{"compound": "MoTaS3Se", "space_group": "Pmc2_1", "method": "r2SCAN+rVV10", "a [Å]": 3.294, "lattice parameter b [Å]": 5.711, "c-axis length [Å]": 12.49, "ρ [g/cm3]": 6.388, "average nearest-neighbour interatomic distance [Å]": 2.445, "mean interatomic distance between molybdenum and its 6 nearest neighbouring atoms [Å]": 2.462}
{"compound": "ordered Fe2In0.5Ga0.5", "space_group": "P-3m1", "system": "(1+1) SL", "method": "DFT (r2SCAN)", "average DOS within approximately ±0.4 eV of the Fermi level [states/eV per atom]": 0.339, "spin polarization P close to the Fermi level [%]": -1.22, "G_VRH [GPa]": 57.52, "polycrystalline Young's modulus (Hill) [GPa]": 152.2, "elastic stiffness c11 [GPa]": 265.2, "elastic stiffness c12 [GPa]": 101.7}
{"compound": "NiCuSn4", "space_group": "P4/mmm", "method": "DFT (LDA)", "remark": "doubtful: it includes the strain energy of another functional's geometry", "formation energy [eV per atom]": -0.11}
{"compound": "ZnCoGe", "space_group": "Amm2", "method": "MACE-MPA-0 (machine-learned potential)", "average volume per atom [Å3/atom]": 14.9}